First-principles data

## ordered Hf1.5Zr1.5N2O3 (space group Cm, #8), [001]–[100] shear strain: +2.25%
PBE results
electron effective mass: 1.07 m0

## ordered PbHf0.5Ti0.5O3 (space group P4mm, #99)
LAK results
remark: doubtful
electron effective mass: 1.16 m0